Task: estimate the DFT-PBEsol result for a Zr atom occupying a Hf lattice site (ZrHf) (15-fold site) in Hf₂TiPd₄As₄ [P1] (1 in 6).
Answer: calculated gap between filled and empty levels 0.000 eV

Task: estimate the DFT (r2SCAN) result for MnOF₂ [P2₁/c].
Answer: volume 13 Å³ per atom

Q: What does DFT-PBEsol give for HfMoN2 [P-6m2]?
A: The density of states within about 0.2 eV of the Fermi level is 0.288 states/eV per atom, the mean Fermi velocity is 2.273 10⁵ m/s, the shear modulus (Hill average) is 195.6 GPa, the Young's modulus (Hill average) is 485.6 GPa, the elastic constant C11 is 549.2 GPa and the elastic constant C12 is 180.5 GPa.

Task: estimate the DFT-PBEsol result for a (100) slab of Ba₂InO₃Cl [P4/nmm] (8.4 Å film).
Answer: ionization energy 4.8 eV

Task: estimate the SCAN+rVV10 result for Rh3Sn4 [C2/m].
Answer: density of states within about 0.2 eV of the Fermi level 0.453 states/eV per atom

Task: estimate the DFT (r2SCAN) result for a slab cut parallel to the (100) plane of MgNi₂Si₂ (about 11 Å thick (on the ordered crystal's own axes), with Cd for the outermost Mg).
Answer: work function 4.8 eV

Task: estimate the optB88-vdW result for a (111) slab of Hf₆Zr₂N [Fm3̄m] (15.4 Å film) (remark: doubtful: it includes the strain energy of another functional's geometry).
Answer: surface energy 2.0 J/m²

Q: What does DFT-PBEsol give for Mo₃GeSi₅ [Imm2]?
A: The formation energy is -0.5 eV per atom.

Q: What does DFT-PBEsol give for neutral antisite U on the Zn sublattice in cubic double perovskite Ba2UZnO6 (40-site supercell) (remark: doubtful: the result may have an error that comes from the set-up or the analysis)?
A: The mean outward shift of the defect site's first shell of neighbours is -0.065 Å.

Task: estimate the DFT (r2SCAN) result for the (010) surface of CuBSe2 [Pna21] (7.3 Å film).
Answer: electron affinity 3.5 eV

Q: What does HISS give for a (110) slab of Ca₂Ti₃O₈ [C2/m] (15.7 Å film)?
A: The electron affinity is 2.5 eV.

Task: estimate the HISS+SOC result for the (11-20) surface of LaAlWO6 [P312] (10.1 Å film).
Answer: calculated band gap 5.1 eV

Q: What does HISS give for a neutral Sc vacancy (VSc) in Sc₂SbTe [R3̄m] (28-atom cell)?
A: The density of states within about 0.4 eV of the Fermi level is 0.314 states/eV per atom.

Task: estimate the DFT-PBEsol result for Cs₃Au₂Br [P4/mmm] (remark: doubtful).
Answer: electron effective mass 0.36 electron masses

Q: What does hybrid DFT (HSE06) give for a Ga atom occupying a Pb lattice site (GaPb) in CsPbBr₃ [R3̄c] (1 in 6) (remark: doubtful: it includes the strain energy of another functional's geometry)?
A: The substitution energy is 1.4 eV.

Task: estimate the PBEsol+U result for NpOSe [P4/nmm] (remark: doubtful).
Answer: density of states within about 0.4 eV of the Fermi level 0.873 states/eV per atom and spin polarisation near the Fermi level 60.18 %